## Hf6CoGe2 (space group P-62m)
DFT (r2SCAN) results
mean imaginary part of the interband dielectric function from 800 to 2500 nm: 32

## Sc2NiSi2 (space group P4/mbm)
DFT (r2SCAN) results
mean imaginary part of the interband dielectric function from 800 to 2500 nm: 24

## Nb3SiC (space group Cmcm)
DFT (r2SCAN) results
mean imaginary part of the interband dielectric function from 800 to 2500 nm: 42

## Cu2Au4Ge (space group Cmmm)
DFT (r2SCAN) results
mean imaginary part of the interband dielectric function from 800 to 2500 nm: 47

## Zr4Ag3 (space group I4/mmm)
DFT (r2SCAN) results
mean imaginary part of the interband dielectric function from 800 to 2500 nm: 32

## Y3Au4Ge2Si2 (space group Immm)
DFT (r2SCAN) results
mean imaginary part of the interband dielectric function from 800 to 2500 nm: 23

## Ca2YPt7P3 (space group I-4m2)
DFT (r2SCAN) results
mean imaginary part of the interband dielectric function from 800 to 2500 nm: 32

## PdAuSe2 (space group R-3m)
DFT (r2SCAN) results
mean imaginary part of the interband dielectric function from 800 to 2500 nm: 10

## Zr3Zn2 (space group C2/m)
DFT (r2SCAN) results
mean imaginary part of the interband dielectric function from 800 to 2500 nm: 41

## AgIrTe4 (space group P2/m)
r2SCAN+rVV10 results
mean imaginary part of the interband dielectric function from 800 to 2500 nm: 27

## Sm2RuGe2 (space group C2/m)
DFT (r2SCAN) results
mean imaginary part of the interband dielectric function from 800 to 2500 nm: 26

## NbPd6Ag5 (space group Cmmm)
DFT (r2SCAN) results
mean imaginary part of the interband dielectric function from 800 to 2500 nm: 36

## CaCoC (space group P21/c)
DFT (r2SCAN) results
mean imaginary part of the interband dielectric function from 800 to 2500 nm: 24

## Sr2MgAu3As4 (space group P-4m2)
DFT (r2SCAN) results
mean imaginary part of the interband dielectric function from 800 to 2500 nm: 10

## Hf3Pt2Si3 (space group Cmcm)
DFT (r2SCAN) results
mean imaginary part of the interband dielectric function from 800 to 2500 nm: 25

## NiIrGe2 (space group P21/m)
DFT (r2SCAN) results
mean imaginary part of the interband dielectric function from 800 to 2500 nm: 32